First-principles data

w-BN, copper substitutional on boron, on 1 of 24 sublattice sites | PBEsol | substitution energy 8.16 eV
alpha-WC, Cr_W defect, 1 out of 18 | PBEsol | substitution energy 0.71 eV
Sr2CaInN (P4/mmm, #123), Ba_Sr defect, 1 out of 12 | PBEsol | substitution energy 0.30 eV
Ir5ZnAl4 (P4/mmm, #123), Ge_Al defect (8-fold site), 1 out of 16 | r2SCAN | substitution energy 2.59 eV
La5Zn3 (P4/mmm, #123), Al_Zn defect (site 1 of 2), 1 out of 12 | HSE06 (remark: doubtful: it includes the strain energy of another functional's geometry) | substitution energy -0.10 eV
LiAg3Br4 (I-42m, #121), Cd_Li defect, 1 out of 4 | LDA (remark: doubtful: it includes the strain energy of another functional's geometry) | substitution energy 3.13 eV
CuPd6AuSn4 (P-3m1, #164), Mg_Au defect, 1 out of 4 | PBEsol (remark: doubtful) | substitution energy -1.07 eV
VPd3 (Pm-3m, #221), Ni_Pd defect, 1 out of 24 | r2SCAN (remark: doubtful: the cells may differ in a second way, such as a distortion that only some of them made, so their differences needn't come from the stated change) | substitution energy 0.12 eV
Sr2CrNbO6 (C2/m, #12), F_O defect (5-fold site), 1 out of 18 | HSE06 (remark: not the ground state; doubtful: it includes the strain energy of another functional's geometry) | substitution energy 0.65 eV
LiCl2 (P-1, #2), Mg_Li defect, 1 out of 8 | HSE06 (remark: doubtful: it includes the strain energy of another functional's geometry) | substitution energy -0.92 eV
2H-BaNiO3 (P6_3/mmc, #194), Sc_Ba defect, 1 out of 6 | BEEF-vdW (remark: doubtful: it includes the strain energy of another functional's geometry) | substitution energy 0.04 eV
Ge5Si2C (Cmm2), N substituting for C, 1 in 4 | r2SCAN+D3(BJ)-ATM | substitution energy -0.02 eV
Hf3Zr2Se7Te3 (P3m1), S substituting for Se (site 6 of 7), 1 in 21 | rev-vdW-DF2 (remark: doubtful: it includes the strain energy of another functional's geometry) | substitution energy -0.56 eV
AuCuSn2 (P-1), Sb substituting for Sn (site 3 of 3), 1 in 12 | vdW-DF-cx (remark: doubtful: it includes the strain energy of another functional's geometry) | substitution energy 0.26 eV
1T-TaS2, Ga_Ta defect, 1 out of 9 | r2SCAN+D3(BJ) | substitution energy 1.97 eV
Mg4PdAg2 (R-3m, #166), Cd_Ag defect, 1 out of 8 | HSE06 | substitution energy 0.20 eV